Simulation summary

Bi2InZr4 (I-42d); r2SCAN meta-GGA; unscreened intraband plasma energy: 2.18 eV; ħω of the lowest plasmon: 16.02 eV; solar absorptance of an opaque sample: 48 %; T_lum (film thickness 10 nm): 30 %; hyperbolic spectral bandwidth Δ(ħω): 0.00 eV; average interband ε₂ between 800 and 2500 nm: 33
SbTe3 (C2/m); r2SCAN+rVV10; unscreened intraband plasma energy: 9.69 eV; lowest of the three principal unscreened plasma energies: 9.34 eV; ħω of the lowest plasmon: 5.48 eV; localised surface plasmon Q factor (−ε1/ε2) for 633 nm light: 5.8; solar absorptance of an opaque sample: 6 %; T_lum (film thickness 10 nm): 27 %
Mo2RhTa6 (C2/m); r2SCAN meta-GGA; unscreened intraband plasma energy: 4.36 eV; lowest of the three principal unscreened plasma energies: 3.72 eV; ħω of the lowest plasmon: 22.79 eV; solar absorptance of an opaque sample: 37 %; T_lum (film thickness 10 nm): 13 %; hyperbolic spectral bandwidth Δ(ħω): 0.00 eV
Mg3Rh4Sn (P4/mmm); r2SCAN meta-GGA; unscreened intraband plasma energy: 5.63 eV; lowest of the three principal unscreened plasma energies: 5.57 eV; ħω of the lowest plasmon: 17.11 eV; localised surface plasmon Q factor (−ε1/ε2) for 633 nm light: 0.20; solar absorptance of an opaque sample: 40 %; T_lum (film thickness 10 nm): 28 %
HgZr3 (Pm-3n); r2SCAN meta-GGA; unscreened intraband plasma energy: 3.52 eV; ħω of the lowest plasmon: 15.71 eV; localised surface plasmon Q factor (−ε1/ε2) for 633 nm light: 0.65; solar absorptance of an opaque sample: 33 %; T_lum (film thickness 10 nm): 22 %; average interband ε₂ between 800 and 2500 nm: 61
HfMoNb2 (P4/mmm); r2SCAN meta-GGA; unscreened intraband plasma energy: 6.22 eV; lowest of the three principal unscreened plasma energies: 5.37 eV; ħω of the lowest plasmon: 13.23 eV; localised surface plasmon Q factor (−ε1/ε2) for 633 nm light: 0.10; solar absorptance of an opaque sample: 35 %; T_lum (film thickness 10 nm): 17 %
Mg5Sr2Zn12 (R-3m); r2SCAN meta-GGA; unscreened intraband plasma energy: 4.02 eV; lowest of the three principal unscreened plasma energies: 3.63 eV; ħω of the lowest plasmon: 11.41 eV; localised surface plasmon Q factor (−ε1/ε2) for 633 nm light: 1.0; solar absorptance of an opaque sample: 24 %; T_lum (film thickness 10 nm): 20 %
V5S4 (I4/m); r2SCAN meta-GGA; unscreened intraband plasma energy: 1.78 eV; lowest of the three principal unscreened plasma energies: 1.10 eV; ħω of the lowest plasmon: 22.32 eV; solar absorptance of an opaque sample: 49 %; T_lum (film thickness 10 nm): 26 %; hyperbolic spectral bandwidth Δ(ħω): 0.00 eV
Cu4Mg3Sc (P4/mmm); r2SCAN meta-GGA; unscreened intraband plasma energy: 6.13 eV; lowest of the three principal unscreened plasma energies: 5.99 eV; ħω of the lowest plasmon: 12.62 eV; localised surface plasmon Q factor (−ε1/ε2) for 633 nm light: 0.89; solar absorptance of an opaque sample: 27 %; T_lum (film thickness 10 nm): 33 %
BaGa2Sn6 (P4/mmm); r2SCAN meta-GGA; unscreened intraband plasma energy: 5.27 eV; lowest of the three principal unscreened plasma energies: 4.43 eV; ħω of the lowest plasmon: 12.30 eV; localised surface plasmon Q factor (−ε1/ε2) for 633 nm light: 0.65; solar absorptance of an opaque sample: 24 %; T_lum (film thickness 10 nm): 10 %
Ag12Au3Pd (P4/mmm); r2SCAN meta-GGA; unscreened intraband plasma energy: 7.12 eV; localised surface plasmon Q factor (−ε1/ε2) for 633 nm light: 3.7; solar absorptance of an opaque sample: 16 %; T_lum (film thickness 10 nm): 53 %; hyperbolic spectral bandwidth Δ(ħω): 0.00 eV; average interband ε₂ between 800 and 2500 nm: 21
Fe2W (P6_3/mmc); r2SCAN meta-GGA; unscreened intraband plasma energy: 2.92 eV; ħω of the lowest plasmon: 22.00 eV; solar absorptance of an opaque sample: 39 %; T_lum (film thickness 10 nm): 13 %; hyperbolic spectral bandwidth Δ(ħω): 0.00 eV; average interband ε₂ between 800 and 2500 nm: 49
GaLa4OSn (Cmcm); r2SCAN meta-GGA; unscreened intraband plasma energy: 2.05 eV; lowest of the three principal unscreened plasma energies: 1.88 eV; ħω of the lowest plasmon: 8.44 eV; solar absorptance of an opaque sample: 49 %; T_lum (film thickness 10 nm): 31 %; hyperbolic spectral bandwidth Δ(ħω): 0.00 eV
InMg2SnSr (I4mm); r2SCAN meta-GGA; unscreened intraband plasma energy: 4.01 eV; lowest of the three principal unscreened plasma energies: 2.72 eV; ħω of the lowest plasmon: 11.38 eV; localised surface plasmon Q factor (−ε1/ε2) for 633 nm light: 0.04; solar absorptance of an opaque sample: 47 %; T_lum (film thickness 10 nm): 24 %
LaY2Cu2Ga2 (R-3m); r2SCAN meta-GGA; unscreened intraband plasma energy: 2.20 eV; lowest of the three principal unscreened plasma energies: 2.08 eV; ħω of the lowest plasmon: 12.60 eV; solar absorptance of an opaque sample: 48 %; T_lum (film thickness 10 nm): 29 %; hyperbolic spectral bandwidth Δ(ħω): 0.00 eV
Ca2PdPt4Ga3 (P-4m2); r2SCAN meta-GGA; unscreened intraband plasma energy: 3.68 eV; lowest of the three principal unscreened plasma energies: 3.48 eV; ħω of the lowest plasmon: 12.52 eV; localised surface plasmon Q factor (−ε1/ε2) for 633 nm light: 0.33; solar absorptance of an opaque sample: 39 %; T_lum (film thickness 10 nm): 29 %